First-principles data

With SevenNet-l3i5 (machine-learned potential), we obtain for Rh₂ZnSe₄ (space group C2/m, no. 12) a lowest ω_opt(Γ) (< 0 if imaginary) of 43.43 1/cm.
With PET-OMAD-S (machine-learned potential), we obtain for Al₂Ag₅ (space group C2/c, no. 15) a lowest ω_opt(Γ) (< 0 if imaginary) of 65.04 1/cm.
Calculations on Au2Ag2Sn (space group C2/c) with PET-OMat-S (machine-learned potential) yield a lowest ω_opt(Γ) (< 0 if imaginary) of 32.13 1/cm.
Calculations on RhCaO₆Br (space group P312, no. 149) with MACE-MPA-0+D3(BJ) (machine-learned potential) yield a lowest ω_opt(Γ) (< 0 if imaginary) of 53.00 1/cm.
Calculations on PdNi₃ (space group Imm2, no. 44) with MACE-MPA-0 (machine-learned potential) yield a lowest ω_opt(Γ) (< 0 if imaginary) of 104.3 1/cm.
Calculations on SnFr₂H₆ (space group P3̄m1, no. 164) with PET-MAD-S 1.6+D3(BJ) (machine-learned potential) yield a lowest ω_opt(Γ) (< 0 if imaginary) of 41.69 1/cm.
Calculations on RuNiPd4 (space group Amm2) with PET-OMat-S (machine-learned potential) yield a lowest ω_opt(Γ) (< 0 if imaginary) of 60.69 1/cm.
With PET-MAD-S 1.6 (machine-learned potential), we obtain for Pb₄Pd₃ (space group R3̄m, no. 166) a lowest ω_opt(Γ) (< 0 if imaginary) of 48.61 1/cm.
Calculations on Zn₃HgBeS₅ (space group Imm2, no. 44) with PET-OMAD-S (machine-learned potential) yield a lowest ω_opt(Γ) (< 0 if imaginary) of 27.44 1/cm.
With PET-MAD-S 1.6 (machine-learned potential), we obtain for Ag₂BaSiSe₄ (space group I4̄2m, no. 121) a lowest ω_opt(Γ) (< 0 if imaginary) of 26.12 1/cm.
Calculations on MnNb₄ (space group I4/m, no. 87) with PET-OMat-S (machine-learned potential) yield a lowest ω_opt(Γ) (< 0 if imaginary) of 143.5 1/cm.
Calculations on FeY₆As₂ (space group P6̄2m, no. 189) with DFT (r2SCAN) (remark: doubtful) yield a lowest ω_opt(Γ) (< 0 if imaginary) of -215.9 1/cm.
With PET-OMat-S (machine-learned potential), we obtain for Co₃Ti₄ (space group R3̄, no. 148) a lowest ω_opt(Γ) (< 0 if imaginary) of 115.5 1/cm.
Calculations on TlY₃ (space group Pm3̄m, no. 221) with DFT (r2SCAN) yield a lowest ω_opt(Γ) (< 0 if imaginary) of 81.81 1/cm.
Calculations on AlGaP₂ (space group P3m1, no. 156) with DFT-PBEsol yield a lowest ω_opt(Γ) (< 0 if imaginary) of 65.65 1/cm, an ε∞ (isotropic average) of 9.408 and a n_avg (long-wavelength limit, mean over directions) of 3.067.
With PET-OMat-S (machine-learned potential), we obtain for MnGe2SeTe2 (space group Immm) (remark: not the ground state) a lowest ω_opt(Γ) (< 0 if imaginary) of -94.27 1/cm.